- Rb2ZnTe3 (C2/m): DFT-HSE06 calculated direct gap Eg^dir 1.83 eV
- AlVO4 (P2/c): DFT-HSE06 calculated direct gap Eg^dir 2.86 eV
- LiSr2NF2 (#71): DFT-HSE06 calculated direct gap Eg^dir 2.21 eV
- BaNdO(BO3) (P-6m2): DFT-HSE06 (remark: 4f levels left out) calculated direct gap Eg^dir 4.79 eV
- Rb2PtS (#63): DFT-HSE06 calculated direct gap Eg^dir 1.96 eV, density 5.46 g/cm^3, formation energy with respect to competing phases 50 meV per atom
- HgPtSeS (#8): DFT-HSE06 calculated direct gap Eg^dir 2.35 eV, density 8.28 g/cm^3, formation energy with respect to competing phases 78 meV per atom
- Rb2BeSiO4 (F-43m): DFT (LDA) calculated direct gap Eg^dir 4.76 eV
- BeWN2 (#160): B3LYP calculated direct gap Eg^dir 2.42 eV, density 10.18 g/cm^3
- Ba7Be2O6Te3 (#166): DFT-HSE06 calculated direct gap Eg^dir 3.47 eV
- Ge4Ir6As4S9 (#36): DFT-HSE06 calculated direct gap Eg^dir 2.20 eV
- Cs4NaBiSe (#160): DFT-HSE06 calculated direct gap Eg^dir 0.53 eV, density 3.56 g/cm^3, formation energy with respect to competing phases 82 meV per atom
- Tm2O2Se (#139): DFT-HSE06 (remark: 4f levels left out) calculated direct gap Eg^dir 3.42 eV
- Sr4N2IF (#166): DFT-HSE06 calculated direct gap Eg^dir 2.68 eV
- Be10P2Se7 (I-4m2): DFT-HSE06 calculated direct gap Eg^dir 2.12 eV
- Sb8O11 (#44): DFT-HSE06 calculated direct gap Eg^dir 2.67 eV
- Na3Ti2TcO9 (#14): DFT-r2SCAN calculated direct gap Eg^dir 1.13 eV
- HgUO4 (#65): r²SCAN+rVV10 calculated direct gap Eg^dir 2.03 eV
- KSb3O4Br2 (#38): DFT-HSE06 calculated direct gap Eg^dir 3.14 eV
- NaLiTa2O4 (R3m): DFT-HSE06 calculated direct gap Eg^dir 2.70 eV
- Cs2KSbCl6 (#225): DFT-HSE06 calculated direct gap Eg^dir 4.20 eV
- Li3HgCd2Sb3 (#119): r²SCANh calculated direct gap Eg^dir 0.61 eV, density 6.05 g/cm^3
- Cr2Se2IBr (#47): DFT-HSE06 calculated direct gap Eg^dir 0.64 eV
- BaUO2Br6 (#2): DFT-HSE06 calculated direct gap Eg^dir 2.81 eV
- TlF (#225): DFT-HSE06 calculated direct gap Eg^dir 3.06 eV
- CaGeO3 (Imma): DFT-HSE06 calculated direct gap Eg^dir 3.67 eV, density 5.17 g/cm^3, formation energy with respect to competing phases 103 meV per atom; vs expt.: CaGeO3 (perovskite, Pnma): density = 5.17 g/cm³
- Rb2TlI3 (#164): DFT-HSE06 calculated direct gap Eg^dir 4.03 eV
- ZnAlCl4 (#147): DFT-HSE06 calculated direct gap Eg^dir 4.60 eV
- CaSiN2 (#122): DFT-HSE06 calculated direct gap Eg^dir 5.64 eV; vs expt.: CaSiN2 (orthorhombic, Pbca): optical gap = 4.16 eV (approximate value, diffuse reflection spectrum)
- CsK4Bi2 (R-3m): DFT-HSE06 calculated direct gap Eg^dir 0.23 eV
- SrCaSi (Pnma): DFT-HSE06 calculated direct gap Eg^dir 0.86 eV, density 2.55 g/cm^3, formation energy with respect to competing phases 57 meV per atom
- Li3AgNb4O12 (#146): DFT-HSE06 calculated direct gap Eg^dir 4.05 eV
- BaSr2Ti2O7 (I4/mmm): DFT-HSE06 calculated direct gap Eg^dir 3.54 eV